Computed values

| Crystal | Case | Theory | Remark | Segregation energy from the film's middle (negative if favorable) [eV per Ge] |
|---|---|---|---|---|
| slab model of the tetragonal Hf0.5Zr0.5O2 (101) surface (P42/nmc, free-standing, 6 cation layers) | indexed on a 3.6 × 3.6 × 5.2 Å cell, Hf and Zr in alternate planes, with 2 H2O taken up on each face, doped with 1 Ge for Hf per 45 Å² cell, dopants in the second cation layer at the face with the higher vacuum level before doping | LDA on r2SCAN+rVV10 geometries | the same calculation in r2SCAN+rVV10 missed its lab check | -0.172 |